Simulation summary

compound, symmetry, system, functional, remark, formation energy [eV per atom], measured
La2NiAl4Ge2, No. 139, -, vdW-DF-cx, doubtful: it includes the strain energy of another functional's geometry, -0.64, -
ZrGe5P8, No. 82, -, OFR2, doubtful: it includes the strain energy of another functional's geometry, 0.03, -
C6H10BrNO2, P-1, -, LDA, doubtful: it includes the strain energy of another functional's geometry, -0.50, -
CoAg2PdIn2, No. 156, -, MS-PBEl, doubtful: it includes the strain energy of another functional's geometry, -0.13, -
Ga3In3As4Sb2, No. 156, -, PET-OMAD-S (machine-learned potential), -, -0.14, -
WSnS4, No. 187, -, rev-vdW-DF2, -, -0.49, -
V4NbCN4, No. 160, -, r²SCAN, -, -1.05, -
MnSn2TaO8, No. 71, -, r²SCAN+rVV10, -, -2.30, -
Cd7BeS7Se, R3m, -, HSE06, doubtful: it includes the strain energy of another functional's geometry, -0.74, -
SrGa2P2, No. 194, -, r²SCAN, -, -0.78, -
Sc2AuIn, No. 123, -, optB88-vdW, -, -0.67, -
MgSn4Se5, No. 87, -, LDA, doubtful: it includes the strain energy of another functional's geometry, -0.55, -
Fe5Sn2Si, No. 65, -, PBEsol, not the ground state, 0.03, -
ordered Sr0.8Ca0.2S, No. 139, -, PET-OMat-S (machine-learned potential), -, -2.14, -
BaCdSeTe, No. 160, -, PBEsol, -, -1.05, -
In3Al4As6Sb, No. 44, -, r²SCAN, -, -0.46, -
Tl3AgH4, No. 44, -, PET-OMat-S (machine-learned potential), -, 0.27, -
SrCaCoMoO6, P42/m, -, r²SCAN, -, -2.53, -
FeCo4Ga5, No. 123, -, SevenNet-l3i5 (machine-learned potential), -, -0.27, -
Y2InAlN4, No. 12, -, PBEsol, -, -1.12, -
ordered Sr1.5Ca1.5Zn, No. 47, -, WC, doubtful: it includes the strain energy of another functional's geometry, -0.01, -
magnesium orthotitanate, No. 74, -, MACE-MPA-0 (machine-learned potential), -, -3.00, Mg2TiO4 (Fd-3m): formation enthalpy = -2164 kJ/mol (298 K)
VMoN2, No. 187, -, PET-OMat-S (machine-learned potential), -, -0.85, -
VMoP2, No. 194, -, LDA, -, -0.87, -
In2GaSb3, C2/m, C2/m order, PBEsol, -, 0.02, -
HfZrTaS6, No. 8, -, HSE06+D3(BJ), -, -1.63, -
Al2TaC2, C2/c, -, RPA@r²SCAN, -, -0.03, -
NbMoCo8Al2, No. 156, -, r²SCAN, doubtful, -0.11, -
MoW2Se3Te3, No. 156, -, r²SCAN+rVV10, -, -0.16, -
MoTiGaC, P-3m1, -, RPA@r²SCAN, -, -0.50, -
SrCaBeP2, Cmc21, -, r²SCAN, -, -1.08, -
Mn2FeNi2CoAl2, P-4m2, -, TM, doubtful: it includes the strain energy of another functional's geometry, -0.37, -